Calculated properties

r2SCAN meta-GGA run on Cu2Hg0.5Mn0.5SiSe4 (space group Pmn2_1, orthorhombic), random solid solution finished: mean nearest neighbour distances (Hg–Se) = 2.68 Å, mean nearest neighbour distances (Mn–Se) = 2.56 Å
r2SCAN+U run on NixMg1−xAu2F8 (x = 0.7) (space group P2_1/c, monoclinic), random solid solution finished: mean nearest neighbour distances (Ni–F) = 2.01 Å, mean nearest neighbour distances (Mg–F) = 2.00 Å
r2SCAN meta-GGA run on Cu3As0.5Fe0.5S4 (space group I-42m, tetragonal), random solid solution finished: mean nearest neighbour distances (As–S) = 2.26 Å, mean nearest neighbour distances (Fe–S) = 2.24 Å
r2SCAN meta-GGA run on Ti1.167Nb3.833Te4 (space group I4/m, tetragonal), random solid solution finished: mean nearest neighbour distances (Ti–Ti) = 3.13 Å, mean nearest neighbour distances (Ti–Nb) = 2.96 Å, mean nearest neighbour distances (Ti–Te) = 2.85 Å, mean nearest neighbour distances (Nb–Nb) = 2.93 Å, mean nearest neighbour distances (Nb–Te) = 2.90 Å
r2SCAN meta-GGA run on NbxMn1−xRh (x = 0.5) (space group P4/mmm, tetragonal), random solid solution finished: mean nearest neighbour distances (Nb–Nb) = 2.98 Å, mean nearest neighbour distances (Nb–Mn) = 2.92 Å, mean nearest neighbour distances (Nb–Rh) = 2.73 Å, mean nearest neighbour distances (Mn–Mn) = 2.89 Å, mean nearest neighbour distances (Mn–Rh) = 2.70 Å
r2SCAN meta-GGA run on AuxPt1−xAl2 (x = 0.476) (space group Fm-3m, cubic), random solid solution finished: mean nearest neighbour distances (Au–Al) = 2.61 Å, mean nearest neighbour distances (Pt–Al) = 2.55 Å
r2SCAN meta-GGA run on Ta0.722Nb0.278Ge2 (space group P6222), random alloy finished: mean nearest neighbour distances (Ta–Ge) = 2.79 Å, mean nearest neighbour distances (Nb–Ge) = 2.79 Å
r2SCAN meta-GGA run on Al2.5Ni1.5C3 (space group R-3m, rhombohedral), random solid solution finished: mean nearest neighbour distances (Al–C) = 2.05 Å, mean nearest neighbour distances (Ni–C) = 2.03 Å